According to rev-vdW-DF2, the band of the In-O stretch of O bonded to In and Mo (2 modes per cell) at the reacting site after the step MoO2Cl2 → MoO2Cl* + Cl* on bare bixbyite In2O3(111) (1.8 nm² surface cell) (remark: such values missed their lab check in r2SCAN+rVV10; other bonds also changed, which the equation doesn't show; the product may have lower forms; less sure, as it couples to atoms that were held) has a harmonic wavenumber (intensity-weighted mean) of 334 cm-1.
At the r2SCAN+rVV10 level, the reaction Mn* + 2 Cl* + 2 HCOOH(g) → Mn vacancy + Mn(HCOO)2(g) + 2 HCl(g) at a top Mn atom (originally bonded to 5 Cl) on MnCl2(10-14) (1.58 nm² cell) (remark: this method missed its lab check on which materials etch) shows an overall reaction energy per atom removed of 3.17 eV.
At the HSE06 (partly with r2SCAN force constants) + T-matrix level, a Fe-on-C substitution (Fe_C) in 4H-SiC (4H polytype, quasi-cubic (k) C site, q = +1, 1 unpaired electron, Fe relaxed off-site into an interstitial-plus-vacancy-like configuration) (remark: not checked against measurements; the defect's scattering is probably a little low; a charged defect's resonance can depend on the cell's size; leaves out scattering by the defect's spin or reorientation; from a small supercell, whose images affect the defect strongly) shows a lowest resonant phonon-scattering frequency (sharp or broad, from the scattering phase shifts) of 4.0 THz.
According to r2SCAN, brittle cleavage parallel to the (10-11) crystallographic plane of Sc [P6_3/mmc, no. 194] (cut across the 2.10 Å interlayer gap) (remark: a lower, probably false magnetic state was set aside) has a rigid separation energy (at a rigid opening of 0.15 Å) of 0.034 J/m², a rigid separation energy (at a rigid opening of 0.3 Å) of 0.121 J/m², a rigid separation energy (at a rigid opening of 0.45 Å) of 0.246 J/m², a rigid separation energy (at a rigid opening of 0.6 Å) of 0.395 J/m², a rigid separation energy (at a rigid opening of 0.8 Å) of 0.617 J/m² and a rigid separation energy (at a rigid opening of 0.94 Å) of 0.779 J/m².